Computed values

ThIrGa (P-62m) was studied in DFT-r2SCAN, where its K_0 equals 141 GPa.

Within DFT-r2SCAN, OsAl2 (I4/mmm) is found to have a K_0 of 206 GPa.